[r2SCAN+rVV10] a free-standing (100) film of 8 cation layers cut from polar orthorhombic (Pca21) HfO2, polar axis c, with 2 × (O replaced by 2 F) on each face per 25 Å² cell (remark: not checked against measurements): ECoN in cation layer 1 from the surface (mean of both sides) = 6.6, ECoN in cation layer 2 from the surface (mean of both sides) = 6.8, ECoN in cation layer 3 from the surface (mean of both sides) = 6.8, ECoN in cation layer 4 from the surface (mean of both sides) = 6.8
[r2SCAN+rVV10] free-standing (-101) slab of monoclinic (P21/c) ZrO2 with 5 cation layers, pristine surface (remark: not checked against measurements): ECoN in cation layer 1 from the surface (mean of both sides) = 4.8, ECoN in cation layer 2 from the surface (mean of both sides) = 6.8, ECoN in cation layer 3 from the surface (mean of both sides) = 6.9
[r2SCAN+rVV10] a free-standing (010) film of 6 cation layers cut from monoclinic (P21/c) Hf0.5Zr0.5O2, Hf and Zr in alternate planes, with 1 H2O taken up on each face per 27 Å² cell (remark: not checked against measurements; sensitive to the arrangement of H): effective coordination number in cation layer 1, counted from the surface with the higher vacuum level = 6.2, effective coordination number in cation layer 2, counted from the surface with the higher vacuum level = 6.7, effective coordination number in cation layer 3, counted from the surface with the higher vacuum level = 6.8, effective coordination number in cation layer 4, counted from the surface with the higher vacuum level = 6.8, effective coordination number in cation layer 5, counted from the surface with the higher vacuum level = 6.7, effective coordination number in cation layer 6, counted from the surface with the higher vacuum level = 6.2
[r2SCAN+rVV10] substrate-free film of 2 cation layers cut parallel to (0001) from a wurtzite-type GaN crystal (P63mc), (2×2) surface cell, OH⁻ on the positive face and H⁺ on the negative face, 3 of each added per 35 Å² (remark: not checked against measurements): effective CN in cation plane 1, counted from the surface toward which the polarization points = 3.9, effective CN in cation plane 2, counted from the surface toward which the polarization points = 3.9
[r2SCAN+rVV10] isolated Al2O3(001) slab of 6 cation layers built from the θ phase (C2/m), indexed on a 11.8 × 2.9 × 5.6 Å cell, 2×1 cell, with 1 × (3 O replaced by 2 N) on each face per 34 Å² cell (remark: not checked against measurements): ECoN in cation layer 1 from the surface (mean of both sides) = 3.8, ECoN in cation layer 2 from the surface (mean of both sides) = 4.6, ECoN in cation layer 3 from the surface (mean of both sides) = 4.9
[r2SCAN+rVV10] free-standing SnO2(110) thin film (rutile, P42/mnm, 4 cation layers), 2 by 1 cell, each surface having taken up 1 NH3 for every 43 Å² (remark: not checked against measurements): ECoN in cation layer 1 from the surface (mean of both sides) = 5.7, ECoN in cation layer 2 from the surface (mean of both sides) = 6.0
[r2SCAN+rVV10] free-standing brookite TiO2(100) slab with 6 cation layers, Miller indices referred to a 9.2 × 5.4 × 5.1 Å cell, 1 H2O adsorbed per 28 Å² surface cell on each side (remark: not checked against measurements): ECoN in cation layer 1 from the surface (mean of both sides) = 4.8, ECoN in cation layer 2 from the surface (mean of both sides) = 5.9, ECoN in cation layer 3 from the surface (mean of both sides) = 5.8